DFT results

Formula & System & Method & Remark & Result \\
\hline
gas-phase dissociation GaCl2(NEtMe) → GaCl(NEtMe) + Cl & - & r2SCAN-D4//ωB97X-D3(BJ) & not checked against measurements & bond dissociation energy D_0 4.27 eV \\
reaction Zn(OH)(g) + e⁻ → Zn⁺(g) + OH⁻(g) + e⁻ & - & B2GP-PLYP-D3(BJ)//ωB97X-D3(BJ) & not checked against measurements & 0 K thermochemical threshold energy 9.35 eV \\
Si0.5Ge0.5(100)-(2×1), with one H on each dimer atom & etch step (*Si)2(*SiH)GeH + Cl2(g) → (*Si)(*SiH)GeHCl + *SiCl (Cl2 breaking the Ge-Si back bond), at a site where one Ge atom starts bonded to H at 1.54, Si at 2.40, Si at 2.41, Si at 2.44 Å, 1.22 nm² cell & rev-vdW-DF2//r2SCAN+rVV10 & not checked against measurements; one random arrangement of the alloy & E$_{ads}$ of the reactant prior to reaction (more negative = stronger binding) -0.33 eV; reaction energy relative to the separated reactants, at the most favorable site found -1.85 eV \\
F⁻-induced rupture of the Ge–Ge bond in the model SiGe cluster GeH(GeH$_{3}$)(SiH$_{3}$)-GeH$_{3}$ in water & 3 further explicit waters, etchant at 1 mol/L, direct path with no adduct & PBE0-D3(BJ)/SMD//B3LYP-D4 & this method missed its lab check; no saddle was found, so a constrained structure stands in for it & relative Gibbs free energy of TS1 (Ge-F bond making, Ge-Ge bond breaking, 25 °C, separated reactants = 0) 156.3 kJ mol⁻¹ \\
short-circuited thin-film capacitor of (001)-oriented P4mm PbTiO$_{3}$ contacted by the SrO planes of two SrRuO$_{3}$(001) electrodes & 17 cation planes thick, ending in TiO2, cubic perovskite SrRuO3 strained to fit the film, abrupt single-domain model, with Al in place of all the outermost cations at its top interface, polarized toward the top interface & PBEsol on r2SCAN+rVV10 geometries & the same calculation in HSE06 missed its lab check; carriers spilled into the film in r2SCAN+rVV10, so barriers and fields reflect a pinned band edge, not the interface & electron barrier height for polarization directed away from the interface 1.68 eV; electron Schottky barrier height with polarization pointing toward the interface 0.75 eV; hole barrier height for polarization directed away from the interface -0.02 eV; p-type SBH (polarization into the interface) 0.91 eV \\
atomic N on the Al/Ni-terminated NiAl(110) surface & 1.4 N atoms/nm², most stable site & rev-vdW-DF2 & - & wavenumber ν̃ of the lowest of three localised nitrogen vibrations in a static lattice 262 cm⁻¹; second lowest of the three N normal-mode frequencies in a rigid host 469 cm⁻¹; highest of the three vibrational frequencies of N (host atoms fixed) 646 cm⁻¹ \\
cluster of 3 Ta atoms on Si(111) terminated by a single H on each top Si atom & lowest form found, including any reaction with the surface & r2SCAN+rVV10 & it reacts with the surface, and a lower structure may well be missing & min. d(Ta–Ta), intracluster 2.58 Å; shortest adsorbate–H(surface) distance 1.78 Å; total Hirshfeld spin moment of the cluster 0.7 μB; adhesion energy relative to the free cluster frozen in its supported geometry (positive = bound) 9.85 eV \\
TiO$_{2}$(101) (anatase, clean surface) & Cl atom (bonded to 2 Ti of the surface) of the adsorbed product of the step MoO2Cl* → MoO2* + Cl* (earlier: MoO2Cl2 dissociates at its bond to Cl), coverage 0.86 per nm² & r2SCAN+rVV10 & the product may have lower forms & distance from Cl to the nearest surface Ti atom 2.43 Å; maximum Cl–Ti bond distance to the substrate 2.44 Å; vertical position with respect to the top non-H surface atom prior to adsorption 0.6 Å \\
4H-SiC(0001), with one OH on each top Si atom & band of the rock of CH3 bonded to Si (mixed with the Si-O stretch of OH bonded to Si; the highest in wavenumber of 3 such; 4 modes per cell) at the reacting site after the step O-H* + SiMe3(NMe2) → O-SiMe3* + HNMe2, 1.0 nm² cell & GGA-PBEsol & not checked against measurements; an idealized termination; the product may have lower forms; rough, from few k-points & total in-plane IR intensity per cell (both components added) 330 km/mol \\
vapor-phase ligand metathesis of MoF₆ with AlCl₃ giving MoClF₅ and AlCl₂F & - & r2SCAN-D4//ωB97X-D3(BJ) (ωB97X-V for some structures) & not checked against measurements & enthalpy change at 298 K from the separated reactants to the singlet activated complex of step 1 of 2 -26.8 kJ mol⁻¹ \\
amorphous SiO$_{2}$ network & reaction Si-O + HCl → Si-Cl + H-O of one molecule with one Si-O bond, at one 1.62 Å bond picked for a low transition state, with the attacked Si bonded to 4 O, and the leaving O to 2 Si at an angle of 128° to the bond & r2SCAN+rVV10 & a learned potential made the glass; the highest of 2 saddles; rough, as the saddle's unstable mode wasn't resolved; a higher saddle may lie on the way & zero-point vibrational energy (ZPVE) correction to the saddle-point energy relative to the free molecule and the gas-free glass 0.13 eV \\
ionizing electron–CH$_{3}$OO collision in the gas phase that yields the O$_{2}$ cation, a neutral CH$_{3}$ fragment and 2 free electrons & parent molecule: methylperoxyl radical & r2SCAN-D4//ωB97X-D3(BJ) & not checked against measurements & 0 K thermochemical threshold energy 13.52 eV \\
gaseous dichlorosilane (SiH2Cl2) & Cl atom (bonded to Si; one of 2 alike), isolated molecule & r2SCAN+rVV10 & - & bonded Cl–Si distance 2.04 Å \\
gaseous IrCp(PMe3) & name: (cyclopentadienyl)(trimethylphosphine)iridium & binary-encounter-Bethe (BEB) theory on Hartree-Fock orbitals with an ωB97M-V threshold & not checked against measurements; Hartree-Fock's electronic state may differ from DFT's & peak total electron-impact ionisation cross-section 30.2 Å²; electron energy at the ionization cross section maximum 71 eV \\
fluorinated bixbyite In$_{2}$O$_{3}$ (111) surface, 3.4 bridging fluorine atoms per nm², after replacing 0.6 O per nm² by 2 F each & 1.78 nm² cell & HSE06//r2SCAN+rVV10 & - & energy of the highest occupied electronic state in the slab's upper half, with the vacuum level at zero -7.98 eV; lowest unoccupied eigenvalue of the upper half of the slab, aligned to the vacuum level -5.24 eV \\
reaction Ru(cyclo[C(CHCH3)CHCHCHCH])(EtCp)* → Ru(EtCp)* + cyclo[C(CHCH3)CHCHCHCH]* on Ru/Si-terminated CsCl-type RuSi(110) & - & harmonic transition-state theory on optB88-vdW//rev-vdW-DF2 & the same calculation in rev-vdW-DF2 missed its lab check on barriers & log10(k$_{f}$/s⁻¹) at 200 °C 11.3; log10(k$_{f}$/s⁻¹) at 300 °C 11.7; log10(k$_{f}$/s⁻¹) at 400 °C 11.9; log10 of the backward rate constant in site⁻¹ s⁻¹ at 300 °C and unit coverages 3.8 \\